CaZnBr4 in Cmcm was studied in r2SCAN+rVV10, where its per-atom electron population of the occupied Zn(3d) states equals 10, its VBM-referenced center of mass of the occupied Zn 3d partial DOS equals -5.70 eV, its per-atom electron population of the occupied Br(4p) states equals 5.7 and its VBM-referenced center of mass of the occupied Br 4p partial DOS equals -1.64 eV.

Within r2SCAN+rVV10, Ba₂BiMnS₅ (barium bismuth manganese sulfide) in #36 is found to have a per-atom electron population of the occupied Ba(5p) states of 6.0, a VBM-referenced center of mass of the occupied Ba 5p partial DOS of -12.05 eV, a per-atom electron population of the occupied Bi(6s) states of 1.9, a VBM-referenced center of mass of the occupied Bi 6s partial DOS of -9.89 eV, a per-atom electron population of the occupied Bi(6p) states of 2.2 and a per-atom electron population of the occupied Mn(3d) states of 5.4.

Within DFT-r2SCAN, MgTi₄ intermetallic in #71 is found to have a per-atom electron population of the occupied Ti(3d) states of 3.0 and an occupied Ti 3d band centre relative to E_F of -1.10 eV.

Within DFT-r2SCAN, cubic perovskite KMgH₃ is found to have a per-atom electron population of the occupied K(3p) states of 6.0, a VBM-referenced center of mass of the occupied K 3p partial DOS of -12.79 eV, a per-atom electron population of the occupied H(1s) states of 1.6 and a VBM-referenced center of mass of the occupied H 1s partial DOS of -1.87 eV.